When an O vacancy with added F near the interface of amorphous SiO2 on amorphous InGaZnO4 (model 2) (1.7 Å into the amorphous SiO2 from interface 1) is calculated with HSE06 (remark: one site in one model; shallow levels aren't counted; a nearby site is lower; a lower state of another sort isn't counted), the lowest-formation-energy charge state across the whole amorphous InGaZnO4 band gap is 1 e.